At the GGA-PBEsol level, Sr₃ZrHf₂O₉ (strontium zirconium hafnium oxide) [P4/mmm] shows an atomic volume of 14 Å³ per atom.
At the WC level, CuCo intermetallic [P6̄m2] (on the lattice of RhCo) shows a net spin moment of 0.9 μB per atom.
According to HSE06 hybrid DFT, BaSrTi2O6 [P4/mmm] (-1.2% uniaxial strain along [100]) has a calculated band gap of 3.2 eV. Measurements on Ba0.5Sr0.5TiO3 (alloy, Pm-3m) find an optical gap of 3.96 eV (film).
At the MACE-MPA-0 (machine-learned potential) level, PtFeCo3Ni3 [P4mm] (remark: without LO-TO splitting) shows a highest-frequency Γ mode without LO–TO splitting of 232 cm⁻¹.